Within r2SCAN+rVV10, a Zr substitutional on Nb (Zr$_{\mathrm{Nb}}$) in Hf1 Mn2 Nb1 (P4/mmm, tetragonal) (1-in-8 replacement) (remark: doubtful) is found to have a M$_{tot}$ per cell of 5.11 Bohr magnetons.
A neutral P vacancy (4-fold site) in Mo2P3 (P-6m2) (35-atom cell) was studied in r²SCAN, where its density of states N(E) averaged over approximately E$_{F}$ ± 0.4 eV equals 0.297 states/eV per atom.